DFT results

When YSc3Sb3Te (space group Immm) (Immm configuration, 50% heteroatomic pairs) is calculated with GGA-PBEsol, the average DOS within approximately ±0.4 eV of the Fermi level is 0.363 states/eV per atom and the energy difference ΔE with respect to the Amm2 ordered configuration is 16.07 meV atom⁻¹.
We ran r²SCAN on Al8SiCN4S2 (space group Amm2) (-3% uniaxial strain along [100]) and found that its average DOS within approximately ±0.4 eV of the Fermi level is 0.106 states/eV per atom, its strain energy E_s is 7.848 meV atom⁻¹ and its applied uniaxial stress (σ > 0 for tension) is -5.374 GPa.
When the calcium iron antimonide CaFe4Sb12 (space group Im-3) (ferromagnetic order) is calculated with WC, the average DOS within approximately ±0.4 eV of the Fermi level is 0.711 states/eV per atom, the spin polarization near the Fermi level is -44.31 % and the largest on-site spin moment is 0.512 Bohr magnetons.
We ran BEEF-vdW on the calcium manganese ruthenium silicide CaMnRuSi2 (space group I-4m2) (ferromagnetic alignment) and found that its average DOS within approximately ±0.4 eV of the Fermi level is 0.501 states/eV per atom, its spin polarization near the Fermi level is -7.90 % and its largest on-site spin moment is 2.473 Bohr magnetons.
When Ag2GeSSe2 (space group Cmc2_1) (biaxial ε_∥ = -2.4%, (001) plane) is calculated with LDA, the average DOS within approximately ±0.4 eV of the Fermi level is 0.099 states/eV per atom.
We ran vdW-DF2 on La4FeCuCo2Ge8 (space group Cm) (at a pressure of 7.5 GPa) and found that its average DOS within approximately ±0.4 eV of the Fermi level is 0.549 states/eV per atom.
When Fe7Pt2Ni5 intermetallic (space group P4/mmm) is calculated with LDA, the average DOS within approximately ±0.4 eV of the Fermi level is 0.985 states/eV per atom, the spin polarization near the Fermi level is -28.01 % and the largest on-site spin moment is 2.531 Bohr magnetons.
When the tantalum tungsten selenide TaW3Se8 (space group P-6m2) (-2% [11-20] uniaxial strain) is calculated with HSE06+D3(BJ), the average DOS within approximately ±0.4 eV of the Fermi level is 0.151 states/eV per atom.
When Hf5SSe5Te4 (space group P3m1) is calculated with rev-vdW-DF2, the average DOS within approximately ±0.4 eV of the Fermi level is 0.258 states/eV per atom.
When ZrRhGa (space group Pnma) is calculated with vdW-DF-cx, the average DOS within approximately ±0.4 eV of the Fermi level is 0.621 states/eV per atom and the ΔE (vs. P-62m phase) is 36.96 meV atom⁻¹.
When Zr3S2Se2Te2 (space group P3m1) (P3m1 configuration, 21% heteroatomic pairs) is calculated with rev-vdW-DF2, the average DOS within approximately ±0.4 eV of the Fermi level is 0.482 states/eV per atom.
We ran GGA-PBEsol on Mn3FePd2Ni6 intermetallic (space group Pmm2) and found that its average DOS within approximately ±0.4 eV of the Fermi level is 1.057 states/eV per atom, its spin polarization near the Fermi level is 10.37 % and its largest on-site spin moment is 3.372 Bohr magnetons.
When Ag13In3 intermetallic (space group Amm2) (uniaxially strained by +2% along [100], zero transverse strain) is calculated with r2SCAN+SOC, the average DOS within approximately ±0.4 eV of the Fermi level is 0.285 states/eV per atom.
When InNi4 (space group Immm) (spins ferromagnetic) is calculated with GGA-PBEsol, the average DOS within approximately ±0.4 eV of the Fermi level is 1.298 states/eV per atom, the spin polarization near the Fermi level is -33.19 % and the largest on-site spin moment is 0.454 Bohr magnetons.
We ran TM on PtPd2Al intermetallic (space group Fmmm) and found that its average DOS within approximately ±0.4 eV of the Fermi level is 0.592 states/eV per atom.
When the scandium zinc silicide Sc3Zn4Si4 (space group Immm) (-1.2% [010] uniaxial strain) is calculated with r²SCAN, the average DOS within approximately ±0.4 eV of the Fermi level is 0.420 states/eV per atom, the strain energy E_s is 1.066 meV atom⁻¹ and the applied uniaxial stress (σ > 0 for tension) is -1.551 GPa.